Computed values

LDA gives TiRu4SiGe2 [Pmmm, orthorhombic] (remark: doubtful: it includes the strain energy of another functional's geometry) an enthalpy of mixing ΔH_mix from the Pmmm end members TiRu4Si3 and TiRu4Ge3 of 13.19 meV per atom.